Within LC-ωPBE-D3(BJ)/SMD//B3LYP-D4, water attack that cleaves the Ge–N bond of the oxidized germanium nitride surface model Ge(OH)3-NHGe(OH)3 in an aqueous medium (neat H₂O, associative path, 3 added explicit H₂O) (remark: this method missed its lab check) is found to have a ΔG‡(25 °C, largest rise from reactants or any earlier minimum) of 67.3 kJ/mol and a log10 of the Eyring rate constant per bond (s⁻¹) in pure water at 25 °C of 1.0. the aqueous cleavage of the Si-As bond of Si(OH)3-AsH2 (a cluster model of arsenic-doped silicon) by HF (3 further explicit waters, etchant at 1 mol/L, associative path) was studied in r2SCAN-D4/SMD//B3LYP-D4 (remark: this method missed its lab check), where its ΔG‡(25 °C, largest rise from reactants or any earlier minimum) equals 53.9 kJ/mol and its base-10 logarithm of the per-bond Eyring rate in s⁻¹ at 25 °C and an etchant concentration of 1 mol L⁻¹ equals 3.3.